Simulation summary

Task: estimate the r2SCAN+U result for MnRhTaO₆ (space group P4₂nm).
Answer: electron effective mass for density of states calculations 1.6 m₀, 300 K effective density of conduction-band states N_C 4.8e+19 cm^-3, energy of the next same-spin conduction band above the lowest conduction band 0.07 eV, effective mass of a hole (m*_h) 5.2 m₀, valence-band density-of-states effective mass 11 m₀ and N_V (300 K) 8.9e+20 cm^-3

Task: estimate the r2SCAN+U result for KCo(SO₄)₂ (space group P1̄).
Answer: electron effective mass for density of states calculations 21 m₀, 300 K effective density of conduction-band states N_C 2.4e+21 cm^-3, energy of the next same-spin conduction band above the lowest conduction band 0.17 eV, effective mass of a hole (m*_h) 6.2 m₀, valence-band density-of-states effective mass 9.3 m₀ and N_V (300 K) 7.1e+20 cm^-3